Calculated properties

1. orthorhombic NiZn6 (Cmcm): HSE06 electronic density of states near the Fermi level (within about 0.4 eV) 0.209 states/eV per atom